Sc₄AsTe₂Se₂ (#12)
functional: DFT-HSE06
mean density of states in a window of roughly ±0.4 eV centred on EF: 0.292 states/eV per atom
alloy formation enthalpy from the I4/m parent compounds Sc₄AsSe₄ and Sc₄AsTe₄: 23.09 meV per atom

La4PdPt3Si4 (C2)
functional: BEEF-vdW
mean density of states in a window of roughly ±0.4 eV centred on EF: 0.661 states/eV per atom

V₂CS (#166), S-site P, 1 in 7
functional: DFT-PBEsol
mean density of states in a window of roughly ±0.4 eV centred on EF: 0.642 states/eV per atom

Sc₆As₃PS₂ (#2), S-site Se, 1 in 6
functional: DFT-PBEsol
mean density of states in a window of roughly ±0.4 eV centred on EF: 0.299 states/eV per atom

perovskite NiLaO₃ (#167), Ni-site Rh, 25% Rh
functional: DFT (LDA)
mean density of states in a window of roughly ±0.4 eV centred on EF: 0.572 states/eV per atom
spin polarisation near the Fermi level: -1.90 %
total spin magnetic moment of the cell: 1.234 Bohr magnetons
highest spin magnetic moment among all atomic sites: 0.313 Bohr magnetons

Sn₂Ir (#225), Ir-site Pt, 1 in 8
functional: SCAN
mean density of states in a window of roughly ±0.4 eV centred on EF: 0.389 states/eV per atom

MgLi₃O (#166)
functional: PBEsol+SOC
mean density of states in a window of roughly ±0.4 eV centred on EF: 0.408 states/eV per atom

Pd₉Mg₂Ca (#123), Pd-site Au (site 3 of 4), 1 in 18
functional: DFT-r2SCAN
mean density of states in a window of roughly ±0.4 eV centred on EF: 0.744 states/eV per atom

BiPt₂Sb (#187)
functional: MS-PBEl
mean density of states in a window of roughly ±0.4 eV centred on EF: 0.487 states/eV per atom

TiZr₄HfN₆ (#6), N-site C (next to 2 Ti and 4 Zr), 1 in 12
functional: r2SCAN+D3(BJ)
mean density of states in a window of roughly ±0.4 eV centred on EF: 0.322 states/eV per atom

La2ZrPd9 (P4/mmm), neutral Zr-on-La antisite, 24-atom cell
functional: DFT-r2SCAN
mean density of states in a window of roughly ±0.4 eV centred on EF: 0.167 states/eV per atom

Nb₃Ti₃Si₄ (#38), neutral vacancy on the Ti sublattice (6-fold site), 30-atom cell
functional: DFT-HSE06
mean density of states in a window of roughly ±0.4 eV centred on EF: 0.370 states/eV per atom